nickel beryllium silicide (Ni5Be3Si4) [R-3m] | DFT-r2SCAN | phonon-limited resistivity at room temperature along the most conductive direction (r2SCAN): 8.68 μΩ-cm | resistivity anisotropy ρ_max/ρ_min (r2SCAN): 1.13 | r2SCAN electron-phonon resistivity at 77 K in the Ziman approximation: 0.72 μΩ-cm | temperature coefficient of the phonon-limited resistivity at room temperature: 0.43 % per K | τ_Drude (300 K, r2SCAN): 19.8 fs | unscreened plasma frequency ω_p from the r²SCAN functional: 5.23 eV
MgPtGa intermetallic [Pnma] | r2SCAN, from the optical spectrum | Drude plasma energy ħω_p: 5.92 eV
KSrGeP2 [Fmmm] | DFT-r2SCAN | D_calc: 3.02 g/cm³ | energy above the convex hull of competing phases: 58 meV atom⁻¹ | cohesive energy of the solid: 3.37 eV atom⁻¹
potassium sodium telluride (KNaTe) [P63mc] | r2SCAN, of the electrons alone | optical refractive index: 2.023 | double refraction: 0.017
lithium zirconium sulfide (LiZrS2) [R-3m] | DFT-r2SCAN | heat of formation: -1.76 eV atom⁻¹
beryllium palladium sulfide (Be2PdS3) [P-4m2] | DFT-HSE06 | calculated bandgap: 2.08 eV
Mg2Ir5ZnB2 [P4/mbm] | PBEsol, quasi-harmonic to first order | average α_L (PBEsol, 300–1000 K): 9.1 ppm/°C | α_L (directional mean, 300 K, PBEsol): 8.3 ppm/°C | Grüneisen γ (PBEsol, 300 K): 1.97 | thermal pressure coefficient αK_T at room temperature (PBEsol): 5.61 MPa/K
BaTl5 intermetallic [P6/mmm] | DFT-PBEsol | heat of formation: -0.16 eV atom⁻¹
Na3PO4 [I-42m] | DFT-r2SCAN | average volume per atom: 12.7 Å^3/atom
calcium cadmium antimonide (CaCd2Sb2) [P-3m1] | derived from strained cells' stresses (r2SCAN+rVV10) | longitudinal speed of sound: 3.6 km s⁻¹
CaBeAl3 intermetallic [I4mm] | a learned potential, harmonic, on a structure that the potential relaxed and DFT didn't | lowest zone-center optical phonon frequency (MLIP, imaginary shown as negative): 183 1/cm | ω_max(Γ) (MLIP, no LO-TO splitting): 526 1/cm | lowest cell-doubling zone-boundary phonon frequency (MLIP, imaginary modes shown as negative): 122 1/cm | imaginary soft-mode frequency from an ML potential (most negative value, 0 if none): 0 1/cm | maximum phonon frequency (machine-learning potential): 526 1/cm | average vibrational frequency calculated with a machine-learned force field: 265 1/cm
ordered Ba0.5Sr0.5S [R-3m], gap: HSE06, wavelength: 589, thickness: 500 | r2SCAN with independent particles and HSE06's gap | ε_∞ (IPA): 4.33
SrZn2Ge2O7 [Cmcm] | r2SCAN, at 300 K with vibrations | mean atomic volume at room temperature (r²SCAN, lattice vibrations included): 14.47 Å^3/atom
strontium mercury tin oxide (SrHgSn2O6) [Pmn21], temperature: 300 | Boltzmann equation in PET-MAD, on a structure that the potential relaxed and DFT didn't | orientationally averaged κ_ph at room temperature from the BTE with MLIP force constants: 2.02 W/m-K | BTE-calculated κ_latt in the direction of easiest heat flow at room temperature (ML interatomic potential): 2.20 W/m-K | lattice contribution to the thermal conductivity at room temperature, minimized over direction (Boltzmann equation, ML interatomic potential): 1.87 W/m-K | ratio of maximum to minimum directional lattice thermal conductivity at room temperature from the Boltzmann transport equation with a machine learning interatomic potential: 1.17 | average isotopically pure lattice thermal conductivity at room temperature (BTE, machine-learning potential): 2.02 W/m-K | average fractional linewidth Γ/ω at room temperature from the phonon BTE with an ML potential: 4.5 %
sodium manganese antimonide (NaMnSb) [Cmcm] | r2SCAN+rVV10 | largest local moment: 4.13 Bohr magnetons | magnetization: 0.00 T | lowest energy among non-FM spin configurations, referenced to FM: -324.9 meV per magnetic atom; vs experimental value: NaMnSb (PbFCl type, P4/nmm): ordered moment = 4.08 μB (for Mn, extrapolated to 0 K)
Na2Tl2SiSe4 [C2/c] | r2SCAN+rVV10 | average volume per atom: 27.3 Å^3/atom
barium niobium oxide (BaNb2O6) [P4] | DFT-r2SCAN | D_calc: 5.47 g/cm³ | energy above the convex hull of competing phases: 21 meV atom⁻¹ | cohesive energy of the solid: 6.65 eV atom⁻¹; vs experimental value: BaNb2O6 (phase not stated): density = 5.44 g/cm³
Na4CaP2 [R-3m] | r2SCAN+rVV10 | D_calc: 2.07 g/cm³ | energy above the convex hull of competing phases: 62 meV atom⁻¹ | cohesive energy of the solid: 2.60 eV atom⁻¹
ScVO2(SeO3)2 [P21/c] | DFT-HSE06 | calculated bandgap: 4.12 eV
Hf4C2NCl2 [P-3m1] | r2SCAN+rVV10 | average volume per atom: 15.0 Å^3/atom
K2BrClF2 [Cmcm], gap: HSE06, wavelength: 532, thickness: 500 | r2SCAN+rVV10 with independent particles and HSE06's gap, at 532 nm | index of refraction at λ = 532 nm (if hν is below the direct bandgap): 1.61 | optical birefringence at λ = 532 nm (provided ħω is below the direct bandgap): 0.590
Au3Tl2Sb2 [P2/m] | DFT-r2SCAN | D_calc: 10.59 g/cm³ | cohesive energy of the solid: 2.82 eV atom⁻¹ | DOS(E_F): 0.277 per eV per atom
LiSbP2Se6 [P-31c] | DFT-r2SCAN | average volume per atom: 26.4 Å^3/atom
Ba3TlN [P63/mmc] | DFT-PBEsol | magnetic moment: 0.00 Bohr magnetons per atom